crystal  system  method  remark  proportion of the ionic dielectric response along a arising from the soft phonon  soft-mode fraction of the ionic dielectric constant along b
RP Ba4Sn3O10  unstressed I4/mmm phase, ideal Ruddlesden-Popper setting with a ≤ b  r²SCAN+rVV10  this method missed its lab check  0.31  0.31